Computed values

Rh in Fm-3m, cleavage through a sheet of Cr on Rh sites in the (111) plane, 4.0 Cr per nm² or 1 per 4 primitive cells of the plane, neutral cell, cut between atomic planes 2.19 Å apart / DFT-r2SCAN (remark: r2SCAN probably overstates the clean faces' magnetism) / maximum local magnetic moment at large rigid separation: 3.07 μ_B
HCOOH(ads) → HCOO(ads) + H(ads) on Mo(110) at a N(CH$_3$)$_2$ precoverage of 4.5 nm⁻², A = 1.12 nm² / rev-vdW-DF2 (remark: not checked against measurements; the layer rearranges into a higher form than its reference, and a lower one may exist; an adsorbed state may be short-lived) / reaction energy at infinite separation of the adsorbed species: -1.17 eV
sinoite (disilicon dinitride oxide), substitutional vanadium impurity at the Si site, net magnetization 2 μB (q = -1), 3 μB (q = -2) / DD-r2SCAN (remark: such values missed their lab check) / E$_{opt}$ (vertical), electron photoionization to the conduction band from charge -2: 2.30 eV / E$_{em}$ for hole capture at q = -2 (vertical, if radiative): 5.74 eV
amorphous In-Ga-Zn oxide (In:Ga:Zn = 1:3:6), H atom (of a hydroxyl; nearest O at 0.967 and 2.54 Å; its O has Zn at 2.02 Å (which has 4 O), Ga at 2.10 Å (5 O), Zn at 2.28 Å (3 O)) at interstitial H (charge -1; as a hydroxyl; nearest metals Zn at 2.3 Å, Zn at 2.5 Å, Ga at 2.6 Å, Ga at 2.6 Å and Zn at 2.7 Å) / LAK on r2SCAN geometries (remark: such values missed their lab check, which had only other elements; a learned potential made the glass; it may ionize in a larger cell; metals trap two of the electrons, and in HSE06 such forms are almost never as stable as charge +1) / nuclear quadrupole coupling constant C_Q of ²H: 0.301 MHz / quadrupolar asymmetry parameter η$_Q$: 0.01
reaction TiCp(NH)Cl3* + H* → TiCp(NH)Cl2* + HCl* on N/Ti-terminated TiN(100) / rev-vdW-DF2 (remark: a reactant or product has no intact minimum) / transition-state Ti–Cl bond length for the bond being broken: 3.33 angstrom / Cl–H distance in the transition state, forming bond: 1.42 angstrom / magnitude of the imaginary frequency at the transition state in the rigid-slab approximation: 130 cm⁻¹ / net charge on the adsorbate at the saddle point (Bader partitioning): -0.90 e / ZPVE correction to the forward barrier height: 0.00 eV
CH$_3$C adlayer on the Al-terminated Ni$_2$Al$_3$(10-11) surface, A = 1.21 nm² / RPBE//rev-vdW-DF2 (remark: not checked against measurements; the surface itself rearranges; a forced packing, past saturation) / mean reaction energy per adsorbate for forming the adlayer from CH$_4$(g) and H$_2$(g), at 9.9 nm⁻²: 3.20 eV
3C-silicon carbide, substitutional Ir impurity at the Si site ($\mathrm{Ir_{Si}}$), 3C polytype, charge 0, spin 1/2, about Cs symmetry, nucleus: C with 4 Si at 1.88 to 1.89 Å, 4.77 Å from the atom with the most spin, mean of 2 alike, the 3rd highest in isotropic coupling's size of 4 such / PBEsol on HSE06 geometries (remark: probably depends on the cell's size) / isotropic ¹³C hyperfine coupling constant: 11.5 MHz / dipolar part of the ¹³C hyperfine interaction, (A∥ − A$_{iso}$)/2: 0.47 MHz / atomic spin population (Voronoi partitioning): 0.007 electrons
(101)-oriented alpha-cristobalite SiO$_2$ with 4.9 Q3 Si-OH surface sites per nm², band of the torsion of OH bonded to Si (mixed with the C-C stretch of CH3 bonded to C; one mode per cell) at the reacting site after the step O-HfCl3* + tBuOH → O-HfCl2(OtBu)* + HCl (earlier: HfCl4 binds at O-H and loses Cl as HCl), simulation cell of 1.6 nm² / r2SCAN+rVV10 (remark: the product may have lower forms) / fraction of the band's vibrational character from the assigned motion: 46 %
elementary step Ir(acac)3* → Ir(CH$_3$C(O)CC(CH$_3$)O)(acac)2* + H* on Ir(211) with 2.2 B nm⁻² preadsorbed, 1.82 nm² cell, acac: acetylacetonate / optB88-vdW//rev-vdW-DF2 (remark: the same calculation in rev-vdW-DF2 missed its lab check on clean surfaces' barriers; the clean surface was searched harder than the layer) / change in transition-state energy from the clean surface, with both energies relative to the gas: 0.61 eV
bare ruthenium (0001) substrate, band of the rock of CH3 bonded to N (the 2nd highest in wavenumber of 3 such; one mode per cell) at the reacting site before the step SiMe3* → SiMe2* + Me* (earlier: SiMe3(NMe2) dissociates at its bond to NMe2), simulation cell of 1.0 nm² / DFT-PBEsol (remark: not checked against measurements) / surface-normal component of the infrared intensity per cell: 0.0 km/mol
pristine (010) facet of Pnma NiSi (smallest lattice constant b), F atom (bonded to Ta, and to Ni of the surface) of intact adsorbed TaF5, adsorption density 0.89 nm⁻² / RPBE ΔSCF on r2SCAN+rVV10 geometries (remark: its lab check passed, but had no case like this; the thin slab distorts; the surface is metastable, as it has a lower form; partly dissociated, with a bond stretched by over 18%; at best metastable, as a reacted form is lower) / BE(F 1s) relative to the Fermi edge with single-line experimental calibration: 684.95 eV
amorphous GeS2, reaction Ge-S + HBr → Ge-Br + H-S of one molecule with one Ge-S bond, at one 2.14 Å bond picked for a low product, with the attacked Ge bonded to 3 S, and the leaving S to 2 Ge at an angle of 104° to the bond / rev-vdW-DF2 on r2SCAN+rVV10 geometries (remark: the same calculation in r2SCAN+rVV10 missed its lab check on reaction energies; a learned potential made the glass; the molecule splits at another bond first; the attacked bond doesn't fully break) / product-state energy with the free molecule plus empty glass as the zero of energy (negative = more stable): -1.02 eV
antipolar Pbca phase of HfO$_2$ with Mg and W substituted on 6.25% and 6.25% of the cation sites, respectively, zero stress, one Hf$_{28}$Mg$_2$W$_2$O$_{64}$ special quasirandom structure (SQS) / DFT-PBEsol (remark: not checked against measurements) / calculated bandgap energy (counting any defect levels): 2.5 eV
gaseous NbF5(PMe3)⁻, doublet, anion of: pentafluoro(trimethylphosphine)niobium / ωB97X-D3(BJ) / Hirshfeld charge on Nb: 0.67 e / minimum Hirshfeld charge on a single F atom: -0.40 e / most positive F net atomic charge by Hirshfeld partitioning: -0.32 e / Hirshfeld charge on the trimethylphosphine ligand: 0.13 e / Hirshfeld ρ$_s$(Nb): 0.77 / lowest integrated spin density on a single F atom (Hirshfeld partitioning): 0.00
surface formed by adsorbing HCl on bare Cu$_2$O(111) at an areal density of 14.5 nm⁻², reaction HCl(g) → HCl(surface, split or whole), cell area 1.24 nm² / rev-vdW-DF2//r2SCAN+rVV10 (remark: not checked against measurements; a rebuilt layer, which a real surface needn't reach) / cumulative average reaction energy up to this coverage, starting from zero: -1.14 eV / mean ΔE$_{rxn}$ from 9.7 nm⁻² up to this coverage: -0.87 eV
gas-phase dissociative electron attachment e⁻ + NbF4(NHtBu) → NbF4⁻ + NHtBu / B2GP-PLYP-D3(BJ)//ωB97X-D3(BJ) (remark: not checked against measurements) / thermodynamic threshold (T = 0 K): 1.89 eV
polar orthorhombic (Pca21) Hf$_{0.5}$Zr$_{0.5}$O$_2$ with Na on 6.25% of the cation sites and compensating vacancies on 4.69% of the O sites, fully relaxed, one Hf$_{15}$Zr$_{15}$Na$_2$O$_{61}$ special quasirandom structure (SQS), single-domain, x_1 along the long axis and x_3 along P, with P referenced to fluorite / DFT-PBEsol (remark: not checked against measurements) / elastic tensor component C$_{44}$: 62 GPa / elastic tensor component C$_{55}$: 62 GPa / elastic tensor component C$_{66}$: 81 GPa
Pd_6 cluster on monolayer MoSe$_2$, energetically preferred 3D or upright adsorption geometry / r2SCAN+rVV10 / minimum Pd–Pd distance within the cluster: 2.57 angstrom / minimum distance to surface Se atoms: 2.40 angstrom / q$_B$(cluster): -0.01 e / net Hirshfeld spin moment of the cluster: 0.0 μ_B / cluster/support interaction energy with the isolated cluster kept at its adsorbed geometry (positive for attraction): 5.77 eV
dimerized Si(100)-(2×1) with one terminal Si-H bond per dimer atom, etch step (*Si)2(*SiH)Si• + Cl2(g) → (*Si)2(*SiH)SiCl + Cl(g) (the dangling bond taking Cl from Cl2), in-plane cell area of 1.18 nm² / transition-state theory on RPBE//r2SCAN+rVV10 (remark: r2SCAN+rVV10 missed its lab check on barriers; semilocal DFT tends to lower or remove radicals' barriers; without the halogen atom's spin-orbit coupling) / log₁₀[r(1 Torr, 25 °C)/s⁻¹] for reaction from the gas phase (r per free site): -2.2 / log₁₀[r(1 Torr, 250 °C)/s⁻¹] for reaction from the gas phase (r per free site): -0.1 / log₁₀[r(1 Torr, 600 °C)/s⁻¹] for reaction from the gas phase (r per free site): 1.2
Si0.5Ge0.5(100)-(2×1), with one H on each dimer atom, band of the antisymmetric deformation of CH3 bonded to C (mixed with the scissor of CH2 bonded to C and N; antisymmetric deformation of CH3 bonded to N; 8 modes per cell) at the reacting site after the step Si-H* + Hf(NEtMe)4 → Si-Hf(NEtMe)3* + HNEtMe, 1.2 nm² cell / r2SCAN+rVV10 (remark: one random arrangement of the alloy; the product may have lower forms) / intensity-weighted band center in the harmonic approximation: 1478 cm⁻¹ / harmonic band position after H → D exchange: 1064 cm⁻¹
SiGe (F-43m) with S on 6.25% of the Ge sites (1.5×10²¹ cm⁻³), ordered alloy, periodic array of neutral dopants, at the undoped r2SCAN lattice, no spin-orbit coupling / HSE06 on r2SCAN geometries (remark: not checked against measurements; its carriers are neither clearly free nor bound; the conduction band edge is ill-defined) / change in energy on doping of the lowest level arising from the conduction band edge splitting: -0.441 eV / spectral weight of the lowest CBM-derived level: 57 % / shift of the second-lowest split CBM level upon doping: 0.219 eV / spectral weight of the second-lowest level of the split conduction band edge: 36 %
dissociation of adsorbed SiH$_3$CH$_3$ into adsorbed SiH$_2$CH$_3$ and H on Co/Si-terminated CoSi(100) with 20.5 preadsorbed Co atoms per nm², A = 1.17 nm² / optB88-vdW//rev-vdW-DF2 (remark: the same calculation in rev-vdW-DF2 missed its lab check on clean surfaces' barriers; an adsorbed state may be short-lived; only an estimate, as no saddle converged) / reverse barrier referenced to the products adsorbed separately: 0.73 eV
baddeleyite (zirconium dioxide), substitutional Pt impurity at the Zr site ($\mathrm{Pt_{Zr}}$), charge +1, spin 1/2, about C1 symmetry, nucleus: Zr with 7 O at 2.03 to 2.38 Å, 2.38 Å from the atom with the most spin / DFT-HSE06 (remark: not checked against measurements) / ⁹¹Zr nuclear quadrupole coupling constant (NQCC): -45.0 MHz / electric field gradient asymmetry parameter: 0.71
the gas-phase protolysis MoOF4 + H2O2 → MoO(OOH)F3 + HF / ωB97X-D3(BJ) / singlet TS entropy relative to isolated reactants (T = 298 K, p = 1 bar): -158.4 J/(mol K) / ZPVE term in the enthalpy barrier for the singlet channel with respect to infinitely separated reactants: -3.8 kJ/mol
PZT 50/50 in R3m, No. 160, substitutional Au impurity at the Ti site ($\mathrm{Au_{Ti}}$), under the most favourable growth conditions for the dopant, Δμ_Au = 0 eV and Δμ_Ti = -8.05 eV relative to the elemental phases / r2SCAN with HSE06 band edges (remark: not checked against measurements) / defect formation energy at the valence band maximum (q = +1): 1.71 eV / defect formation energy at the valence band maximum (q = 0): 3.17 eV / defect formation energy at the valence band maximum (q = -1): 4.65 eV / defect formation energy at the valence band maximum (q = -2): 6.48 eV / defect formation energy at the valence band maximum (q = -3): 7.82 eV / defect formation energy at mid-gap: 2.00 eV
HfZrO4 in Pc, La on Zr's site next to Y on Zr's site, polar orthorhombic phase, Hf and Zr in alternate (001) planes, charge -1, spin 1/2, about C1 symmetry, nucleus: O with 1 Hf at 2.06 Å, 1 O at 2.12 Å, 1 Y at 2.23 Å and 1 La at 2.29 Å, with the most spin / r2SCAN on HSE06 geometries (remark: this charge is never the stable one; in a test radical the isotropic part was over 25% off the all-electron value) / ¹⁷O isotropic hyperfine coupling constant: -82.6 MHz / A$_{dip}$(¹⁷O) (A∥ = A$_{iso}$ + 2A_dip): -83.7 MHz
the transition state in the aqueous oxidation of the Ge-H bond of Ge(GeH3)(SiH3)2-H (a cluster model of SiGe) by HO2⁻, 3 further explicit waters, etchant at 1 mol/L, one-step oxidation; at this point: Ge-O forms, H-O forms, Ge-H breaks and O-O breaks / B3LYP-D4/C-PCM / Ge-H bond distance (bond to the leaving group): 1.667 angstrom / magnitude of the imaginary wavenumber: 771 cm⁻¹ / r(Ge–O, forming): 2.788 angstrom / angle between the forming bond and the leaving-group bond: 17 degrees
bare (001) surface of monoclinic HfO$_2$, F atom (bonded to Mo; F-Mo 1.81 Å; one of 2 alike) of intact adsorbed MoF6, adsorption density 0.95 nm⁻² / r2SCAN ΔSCF on r2SCAN+rVV10 geometries (remark: not checked against measurements; the surface is metastable, as it has a lower form; partly dissociated, with a bond stretched by over 18%; at best metastable, as a reacted form is lower; a bond of the surface opens) / initial-state contribution to the fluorine 1s chemical shift from fluorine bonded to molybdenum in MoF$_6$ vapour: -0.23 eV
gas-phase dissociative ionization e⁻ + Ti(tBu)(OMe)3 → Ti(OMe)3 + tBu⁺ + 2 e⁻ / PBE0-D3(BJ)//ωB97X-D3(BJ) (remark: not checked against measurements) / thermodynamic threshold (T = 0 K): 8.68 eV
amorphous indium zinc oxide with an atomic In:Zn ratio of 1:2, In atom (bonded to 4 O at 2.05 to 2.23 Å), defect-free, melt-quenched sample 5 / r2SCAN with semicore states (remark: such values missed their lab check, which had only other elements; a learned potential made the glass) / ¹¹⁵In quadrupolar coupling constant C_Q: 270 MHz
interstitial N near the interface of amorphous HfO2 on amorphous InGaZn4O7, 0.6 Å into the amorphous HfO2 from interface 2, bonded to 3 O at charge +5, bonded to 1 Hf + 1 In + 1 O + 1 Zn at charge -1 / TASK (remark: one site in one model; includes a wider rearrangement of the stack; its depth differs with its charge; the same calculation in HSE06 missed its lab check) / effective correlation energy U (negative for negative-U behavior), charge state +1: 0.90 eV
F- and NH-containing amorphous Si$_3$N$_4$ after atomic rearrangement, one impact of a neutral 25 eV H atom, polar angle 0°, aim 0.1 Å from highest Si, trajectory clearing F at 0.6 Å above the top by 0.69 Å and Si at 0.8 Å below the top by 0.10 Å, T$_{slab}$ = 0 K, depth origin at the host's highest atom, positive downward / r2SCAN molecular dynamics (remark: one trajectory, not a mean; a learned potential made the glass) / potential energy change at 0.1 fs: -0.01 eV / potential energy change at 1 fs: 0.03 eV / potential energy change at 2 fs: 0.35 eV / potential energy change at 2.9 fs: 1.81 eV / potential energy change at 3.9 fs: 5.41 eV / potential energy change at 4.9 fs: 6.60 eV